transition-state theory on optB88-vdW//r2SCAN+rVV10 (no better than guessing on published processes) gives the initial uptake of HfCl4 after the inhibitor N,N-dimethylaniline (100 Pa; a full layer wherever it stays) on bare W(110) surface relative to amorphous SiO2 with 4.1 OH nm⁻² (partial pressure of the precursor: 10 Pa) (remark: r2SCAN+rVV10 missed its lab check on sticking probabilities; first steps on ideal surfaces, not a film's selectivity; one patch of a glass that a learned potential made; the limits are for a further step that takes 1 s or no time; the slab has a lower form; this approach missed its lab check on selectivity; uptake on W(110) may be too low) a lower limit of log_10[R_uptake(W(110))/R_uptake(SiO2)] at 150 °C of -9.3, a lower limit of log_10[R_uptake(W(110))/R_uptake(SiO2)] at 250 °C of -10.9, a lower limit of log_10[R_uptake(W(110))/R_uptake(SiO2)] at 350 °C of -12.0, an upper limit of log10(R_W(110)/R_SiO2) for uptake at 150 °C of 0.0, an upper limit of log10(R_W(110)/R_SiO2) for uptake at 250 °C of 0.0 and an upper limit of log10(R_W(110)/R_SiO2) for uptake at 350 °C of -0.1.